According to MACE-MPA-0 (machine-learned potential), In2NiPd (Fm-3m) has a lowest zone-center optical phonon frequency (negative if imaginary) of 95.52 cm-1.
According to DFT-HSE06, Re(Nb) in orthorhombic perovskite KNbO3 (1 in 6) has a calculated largest gap near E_F of 2.064 eV and a calculated gap between the highest occupied and lowest unoccupied levels of 0.000 eV.
According to optB88-vdW, LaRhGe (P63/mmc) (remark: doubtful: it includes the strain energy of another functional's geometry) has an E_f of -0.82 eV atom⁻¹.
At the SOGGA level, Vac(Ga)⁰ (next to 3 As and 1 P) in Al3As5Ga3P (Pmm2) (24-atom cell, from the pure elements) (remark: doubtful: it includes the strain energy of another functional's geometry) shows a ΔE_f of 3.64 eV.
According to DFT-r2SCAN, Co(Pt) in AgCu2Pt (R-3m) (12.5% Co) has a density of states within about 0.4 eV of the Fermi energy of 0.391 states/eV per atom, a spin polarization near E_F of -6.22 % and a largest single-site spin moment (m_max) of 2.091 μ_B.
According to r2SCAN+SOC, Pb(In) in InPdZr6 (Pm-3) (1 in 4) has a density of states within about 0.4 eV of the Fermi energy of 0.988 states/eV per atom.
According to DFT-HSE06, Se substituting for S (4-fold site) in Pb2CdS3 (Imm2) (1 in 15) has a calculated largest gap near E_F of 1.146 eV and a calculated gap between the highest occupied and lowest unoccupied levels of 1.146 eV.
At the DFT-HSE06 level, Cu(Co) in CoNb3S6 (P6_322) (1 in 4) shows a density of states within about 0.4 eV of the Fermi energy of 0.206 states/eV per atom.
According to DFT-r2SCAN, a (0001)-oriented slab of Ca (about 13 Å thick, with Sr for the outermost Ca) has a work function φ of 3.07 eV.
According to PBEsol+DMFT, AlNbRu2 (Fm-3m) has a max. long-lived d moment (PM state) of 0.031 μ_B and a largest unscreened (instantaneous) d-shell local moment of 1.650 μ_B.
At the DFT-PBEsol level, the (11-20) surface of HfN4Nb2V (P3m1) (7.4 Å film) shows a work function φ of 3.85 eV.
According to DFT-r2SCAN, a neutral Al vacancy (site 2 of 3) in InGaAl3N5 (Cm) (30-atom cell) has a mean outward relaxation of the nearest neighbours around the defect of 0.257 Å and a largest displacement of a host atom of 0.304 Å.
At the DFT-HSE06 level, the (0 1 0) surface of Ca2O6PbSn (P2_1/c) (8.7 Å film) shows an ionisation energy of 7.16 eV.
According to DFT-PBEsol, Nb4IrRhAl6 (P-3m1) has a density of states within about 0.4 eV of the Fermi energy of 0.547 states/eV per atom and an excess enthalpy over a mechanical mixture of P63/mmc Nb2IrAl3 and P63/mmc Nb2RhAl3 of 0.364 meV per atom.
According to DFT-PBEsol, the (001) surface of UMoC2 (Pnma) (11.0 Å film) has a work function φ of 4.80 eV.
According to PET-OMat-S (machine-learned potential), the (11-20) surface of Cr2HfN4V (R3m) (7.6 Å film) has a specific surface energy of 1.86 J/m^2.